Calculated properties

Compound & Functional & Remark & Result \\
\hline
single Ta atom on freestanding monolayer h-BN with one N vacancy & HSE06+rVV10 on r²SCAN+rVV10 geometries & not checked against measurements; a trap on the path costs more to leave; from below, a trap on the path costs more to leave; leaving the opening costs more & E$_a$ for penetration of the sheet from above, from the landing site 2.24 eV; penetration barrier from below, relative to the landing site 2.24 eV \\
Ru adatom on freestanding pristine h-BN monolayer, biaxially stretched by 6% & RPBE on r²SCAN+rVV10 geometries & not checked against measurements & barrier to cross the sheet from its landing position 3.56 eV \\
single bismuth atom on free-standing graphene with a triple vacancy & RPBE on r²SCAN+rVV10 geometries & not checked against measurements; leaving the opening costs more & barrier to cross the sheet from its landing position 3.20 eV \\
one Cs atom on free-standing graphene with a 21.8° tilt boundary of pentagons and heptagons & r²SCAN+rVV10 & not checked against measurements; assumes that the spin changes freely & barrier to cross the sheet from its landing position 16.08 eV \\